Calculated properties

ScNi<sub>4</sub>Al (space group Cmmm, #65) | WC | density of states within about 0.4 eV of the Fermi level: 0.692 states/eV per atom
AgIn<sub>2</sub>PSe<sub>2</sub> (space group I-4m2, #119), -0.5% biaxial strain in the (001) plane | HSE06 hybrid DFT | calculated band gap: 0.9 eV
Sn<sub>2</sub>Zn<sub>2</sub>Se<sub>3</sub>Te (space group Cm, #8) | r²SCAN+rVV10 | volume: 28 Å³/atom
TiIrCu<sub>2</sub> (space group P4/mmm, #123) | rMS-RPBEl | energy of formation: -0.3 eV/atom
HfZrCr2Mo2 (space group Imm2) | DFT (PBEsol) | longitudinal speed of sound in a polycrystal: 5.440 km/s | transverse speed of sound in a polycrystal: 2.576 km/s | elastic Debye temperature: 341.8 K
La<sub>3</sub>Zn<sub>2</sub>Ga (space group P4/mmm, #123), +1.5% biaxial strain in the (100) plane, other dimensions held | HSE06 hybrid DFT (remark: without LO-TO splitting) | top optical phonon: 114 cm-1
Rb<sub>3</sub>CO<sub>3</sub>F (space group P6<sub>3</sub>/m, #176) | HSE06 hybrid DFT | density: 3.591 g/cm³ | mean distance to the nearest neighbour: 2.007 Å | lattice constant a: 7.648 Å | lattice constant c: 6.123 Å | mean distance from Rb to its 8 nearest neighbours: 3.021 Å
CsRb<sub>2</sub>NaF<sub>4</sub> (space group Imm2, #44) | SG4 | mean electronic relative permittivity: 2.146 | long-wavelength refractive index (mean over directions): 1.465
CdIn<sub>4</sub>P<sub>4</sub>Se (space group R3m, #160) | DFT (PBEsol) | lowest optical phonon at the zone centre (negative if imaginary): 31.57 cm⁻¹ | lattice thermal conductivity across the c axis at 300 K: 14.73 W/(m K) | mean lattice thermal conductivity at 300 K with a single isotope of each element: 12.89 W/(m K)
Sr<sub>2</sub>AgGa (space group Amm2, #38) | mBEEF | density of states within about 0.2 eV of the Fermi level: 0.799 states/eV per atom | mean Fermi velocity: 4.240 10⁵ m/s
Ir<sub>2</sub>PdSi<sub>2</sub> (space group P4/mbm, #127) | HSE06 hybrid DFT | calculated band gap: 0.0 eV
ScLa<sub>2</sub> (space group I4/mmm, #139) | DFT-LDA (remark: doubtful) | mean Fermi velocity: 2.410 10⁵ m/s
GaAlS3 (space group R3c) | MS-PBEl | energy of formation: -0.7 eV/atom
BaAuPb<sub>3</sub> (space group I4mm, #107) | MS0 | density of states within about 0.2 eV of the Fermi level: 0.335 states/eV per atom
Au<sub>2</sub>CuSn (space group Pm, #6) | HSE06 hybrid DFT | density of states within about 0.2 eV of the Fermi level: 0.271 states/eV per atom
InGa<sub>3</sub>As<sub>2</sub>Bi<sub>2</sub> (space group Amm2, #38) | r²SCAN+D4 | density of states within about 0.2 eV of the Fermi level: 0.032 states/eV per atom
Mg<sub>3</sub>Hg<sub>5</sub>S<sub>6</sub>Se<sub>2</sub> (space group P3m1, #156) | r2SCAN meta-GGA | lowest optical phonon at the zone centre (negative if imaginary): 13.75 cm⁻¹
IrPt<sub>2</sub>Pd (space group P4/mmm, #123), on the lattice of CoPt2Pd | r²SCAN+SOC (remark: doubtful) | density of states within about 0.2 eV of the Fermi level: 1.491 states/eV per atom
InSnSb<sub>2</sub> (space group R-3m, #166) | HISS | mean Fermi velocity: 11.17 10⁵ m/s
Lu<sub>6</sub>TeS<sub>12</sub> (space group R-3, #148) | DFT (PBEsol) (remark: doubtful) | density of states within about 0.4 eV of the Fermi level: 0.271 states/eV per atom
Ti<sub>2</sub>MoCu (space group Fm-3m, #225) | r2SCAN meta-GGA | energy of formation: -0.1 eV/atom
monoclinic C4 Ca1 N4 S4 Sr1 (space group C2, monoclinic) | AK13 (remark: doubtful) | hole mass (harmonic mean over directions): 2.348 m_e
Pt3ZrS5Te3 (space group P3m1) | BEEF-vdW | density of states within about 0.4 eV of the Fermi level: 0.273 states/eV per atom
Mg3ZnSTe3 (space group R3m) | TASK | hole mass (harmonic mean over directions): 0.446 m_e